DFT results

compound & space group & case & functional & remark & result \\
\hline
wurtzite gallium nitride & P6$_{3}$mc & Ca$_{Ga}$-F$_{i}$ pair, q = -2, point group Cs & r2SCAN meta-GGA & further local modes may be missing & average distance between the defect F atom and 2 neighboring Ga atoms 1.998 Å; net integrated spin magnetization 0 Bohr magnetons \\
the reaction Mo((CH3)3CN)2(CH3NCH2)(N(CH3)2)* → Mo((CH3)3CN)2(N(CH3)2)* + CH3NCH2* on Mo/Si-terminated tetragonal MoSi2(110) & - & - & rev-vdW-DF2 & this method puts whole depositions too far uphill & ΔE of reaction with adsorbates at infinite separation -1.46 eV \\